First-principles data

crystal, space group, case, theory, result, experiment
4H-ZnS, -, -, DFT-PBEsol, cell parameter a 3.784 Å; cell length c 12.39 Å, "a = 3.82, c = 12.48 Å (4H)"
AlN, Fm-3m, "(001) surface, 18.2 Å film", MEAM (force field), E_surf 1.58 J m-2, -